DFT results

| Compound | Case | Method | σ2D (uniaxial, tensile positive) [N/m] |
|---|---|---|---|
| Se2 Sn1 Te2 Zr1 | freestanding sheet, uniaxial Δa/a0 = +4.8% at fixed transverse dimensions, with a the shortest lattice vector | PBEsol | 2.406 |
| Mg1 O2 Sn1 | freestanding sheet, uniaxial Δa/a0 = +3%, with a the shortest lattice vector | optB88-vdW | 0.907 |
| S2 Se2 Sn1 Zr1 | freestanding sheet, uniaxial Δa/a0 = -2%, with a the shortest lattice vector | PBE | -1.376 |